Al3GaIn2N6 (10-10) [#157], 9.9 Å film by MACE-MPA-0+D3(BJ) (machine-learned potential) → E_surf 1.84 J/m^2
CrNbGe (10-10) [#189], 17.4 Å film by DFT (r2SCAN) (remark: doubtful: it includes the strain energy of another functional's geometry) → E_surf 2.59 J/m^2
rutile-type VF2 (001), 6.6 Å film by DFT (PBE) → E_surf 0.92 J/m^2
NbP [I41md], (110) surface, 5.9 Å film by DFT (PBE) → E_surf 2.17 J/m^2
WTiO4 (100) [#119], 7.8 Å film by r2SCAN+SOC (remark: doubtful: it includes the strain energy of another functional's geometry) → E_surf 0.99 J/m^2
Sn2CGe [R3m], (11-20) surface, 7.7 Å film by DFT-LDA → E_surf 0.73 J/m^2
MgCd2S3 (11-20) [#156], 6.1 Å film by DFT (PBEsol) → E_surf 0.52 J/m^2
SnCs2Br2I4 (110) [#44], 20.6 Å film by MACE-MPA-0 (machine-learned potential) → E_surf 0.03 J/m^2
Mo [Im-3m], (001) surface, 7.8 Å film by DFT-LDA (remark: doubtful: it includes the strain energy of another functional's geometry) → E_surf 3.76 J/m^2; vs measured: Mo (Im-3m): mean surface energy = 1.96 J/m² (at melting point)
Cs2Se (001) [#62], 10.7 Å film by DFT (PBEsol) → E_surf 0.17 J/m^2
hcp Cu (0001), 19.1 Å film by revPBE (remark: doubtful: it includes the strain energy of another functional's geometry) → E_surf 1.07 J/m^2; vs measured: Cu (Fm-3m): mean surface energy = 1.65 J/m² (solid-vapour)
HfTiSi2 [P21/m], (110) surface, 15.1 Å film by DFT (r2SCAN) (remark: doubtful: it includes the strain energy of another functional's geometry) → E_surf 2.20 J/m^2
EuTe (001) [#225], 15.9 Å film by PET-OMat-S (machine-learned potential) → E_surf 0.30 J/m^2
Al3GaN3P (11-20) [#156], 8.3 Å film by DFT (r2SCAN) (remark: doubtful: it includes the strain energy of another functional's geometry) → E_surf 0.97 J/m^2
BiPd2Sb (11-20) [#187], 4.2 Å film by r2SCAN+rVV10 (remark: doubtful: it includes the strain energy of another functional's geometry) → E_surf 0.75 J/m^2
ordered Sn0.5Si0.5O2 (110) [#20], 15.3 Å film by r2SCAN+D3(BJ) → E_surf 0.70 J/m^2
CoCu [P-6m2], (11-20) surface, 4.9 Å film by PET-OMat-S (machine-learned potential) → E_surf 1.95 J/m^2
Ta2O5 (010) [#65], 13.0 Å film by DFT (PBEsol) → E_surf 0.74 J/m^2
MnLiS2 (11-20) [#166], 3.5 Å film by DFT (PBE) (remark: not the ground state) → E_surf 0.34 J/m^2
In2NSb (11-20) [#160], 7.8 Å film by PET-OMat-S (machine-learned potential) → E_surf 0.17 J/m^2
GeAlAsSe (110) [#123], 5.5 Å film by rVV10 (remark: doubtful: it includes the strain energy of another functional's geometry) → E_surf 0.34 J/m^2
Ca3In2As4 [Pnnm], (001) surface, 6.5 Å film by DFT (PBEsol) → E_surf 0.89 J/m^2
Fe2CaP2 (100) [#139], 7.6 Å film by DFT (r2SCAN) (remark: doubtful: it includes the strain energy of another functional's geometry) → E_surf 1.72 J/m^2
Al4BSb5 (100) [#44], 6.3 Å film by PET-MAD-S 1.6+D3(BJ) (machine-learned potential) → E_surf 0.80 J/m^2